Calculations on a surface O atom (bonded to 3 Mo, and to Al of the adsorbate; 0.2 Å above the adsorbate-free surface's top heavy atom) beside intact adsorbed AlCl3 on p(2×1)-O/Mo(110) (0.5 ML, threefold hollow) (θ = 0.89 nm⁻²) with r2SCAN on r2SCAN+rVV10 geometries (remark: at best metastable, as a reacted form is lower) yield an atoms-in-molecules (AIM) charge on O in the ground state of -1.37 e and a Bader charge on O in the core-hole state, including the charge of the hole of -0.89 e. With r2SCAN ΔSCF on r2SCAN+rVV10 geometries, we obtain for an N atom (in C10H24MoN3; bonded to 2 C and Mo, and to Hf of the surface) of the adsorbed product of the step O-H* + Mo(NtBu)2(NMe2)2 → O-Mo(NtBu)2(NMe2)* + HNMe2 on surface-hydroxylated m-HfO$_2$($\bar{1}$11) (2.3 OH_t and 2.3 OH_br per nm²) (θ = 0.76 nm⁻²) (remark: not checked against measurements; the product may have lower forms) a core-level N 1s binding-energy shift (relative to N bonded to 2 C and Mo in gaseous Mo(NtBu)2(NMe2)2) of 0.24 eV, an initial-state part of the N 1s shift (relative to N bonded to 2 C and Mo in gaseous Mo(NtBu)2(NMe2)2) of 1.21 eV and a final-state (screening) part of the N 1s shift (relative to N bonded to 2 C and Mo in gaseous Mo(NtBu)2(NMe2)2) of -0.97 eV. With optB88-vdW//r2SCAN+rVV10, we obtain for the reaction Ru(tmm)(CO)3 → C7H5O3Ru* + H* (by C-H scission; Ru(tmm)(CO)3 = tricarbonyl(trimethylenemethane)ruthenium) on bare Pt(111) slab (1.07 nm² surface unit cell) (remark: not checked against measurements; its electronic state is in doubt) a reaction energy before product desorption, relative to the separated reactants of -2.78 eV. Calculations on the reaction Al-O + CH3OH → Al-OCH3 + H-O of one molecule with one Al-O bond in a-Al$_2$O$_3$ (one bond selected for low product energy, r = 1.72 Å, CN(attacked Al) = 4 O, CN(leaving O) = 3 Al, angles to the bond at the leaving atom 127° and 148°) with r2SCAN+rVV10 (remark: this method missed its lab check on reaction energies; a learned potential made the glass; other bonds change too; the search is unsure in glasses with a metal; the molecule falls apart with no barrier; the attacked bond doesn't fully break) yield an E(product) − E(empty glass) − E(free molecule) of -0.11 eV.